Simulation summary

cubic Y$_{2}$MgTe$_{4}$ (yttrium magnesium telluride) (space group No. 227) by r²SCAN -> mean atomic volume 35.2 Å3/atom
CuAu-ordered copper indium sulfide by AMSET without the carriers' screening of phonons (r²SCAN's bands fitted to HSE06's, with spin-orbit coupling) -> polar optical phonon (POP) fraction of intrinsic electron scattering at 600 K 94 %, thermoelectric power factor (PF) anisotropy ratio, best/worst axis, with electron doping optimised for the best axis (AMSET, T = 600 K) 1.0, maximum n-type power factor along the best axis at 600 K (AMSET) 7.0 μW/(cm K²), σ (AMSET, n$_{e}$ = 10¹⁹ cm⁻³, T = 600 K) 232 S/cm, AMSET-calculated mobility at 600 K for an electron concentration of 10¹⁹ cm⁻³ 145 cm² V⁻¹ s⁻¹
cubic Al$_{3}$BP$_{4}$ (space group No. 215) by r²SCAN -> bulk modulus B$_{0}$ 102 GPa
monoclinic Sr$_{2}$RuTaO$_{6}$ (strontium ruthenium tantalum oxide) (space group No. 12) by r²SCAN, with independent particles -> imaginary part of the film's refractive index at 365 nm 0.85, film n at 365 nm 2.56
orthorhombic Ta$_{2}$SbS$_{10}$ (space group No. 18) by r²SCAN+D4 -> mean atomic volume 28.1 Å3/atom
monoclinic Y$_{2}$W$_{2}$O$_{9}$ (yttrium tungsten oxide) (space group No. 14) by HSE -> computed bandgap energy 4.73 eV
cubic perovskite LaCuO$_{3}$ by r²SCAN+U with the gap of HSE06, with independent particles -> imaginary part of the film's refractive index at 365 nm 2.34, film n at 365 nm 1.75
trigonal MnNbCl$_{6}$ (manganese niobium chloride) (space group No. 163), u: 6.0, double counting: following, bands: pbesol, kelvin: 600 by PBEsol+DMFT at 600 K with U = 6 eV, paramagnetic -> paramagnetic DMFT band gap 0.5 eV, maximum persistent local moment μ$_{loc}$ (one Cartesian component, paramagnetic DMFT) 4.85 Bohr magnetons, largest instantaneous local magnetic moment along one axis from DMFT 4.86 Bohr magnetons
monoclinic Sc$_{8}$C$_{2}$N$_{3}$ (space group No. 12) by isotropic Eliashberg theory in PBEsol -> isotropic Eliashberg T$_{c}$ 3.4 K
rhombohedral Sc$_{2}$In$_{2}$Se (scandium indium selenide) (space group No. 166), wavelength: 633, thickness: 10 by PBEsol, from the optical spectrum -> plasma frequency ω$_{p}$ of the free electrons 4.28 eV
orthorhombic Y$_{3}$AsO$_{7}$ (space group No. 63), spin-restricted by r²SCAN -> mean atomic volume 12.4 Å3/atom
triclinic Li$_{7}$NbO$_{6}$ (lithium niobium oxide) (space group No. 1) by HSEsol -> ΔE$_{f}$ -2.28 eV atom⁻¹